| Formula | System | Functional | Remark | Minimum Ag–F interatomic distance in charge state +3 [angstrom] | Δr(Ag) from the lattice site, q = +3 [angstrom] | Minimum Ag–F interatomic distance in charge state +2 [angstrom] | Δr(Ag) from the lattice site, q = +2 [angstrom] | Minimum Ag–F interatomic distance in charge state +1 [angstrom] | Δr(Ag) from the lattice site, q = +1 [angstrom] |
|---|---|---|---|---|---|---|---|---|---|
| beta-yttrium trifluoride | Ag_Y defect | hybrid DFT (HSE06) | this charge state isn't settled | 1.90 | 0.61 | 1.92 | 0.49 | 1.92 | 0.41 |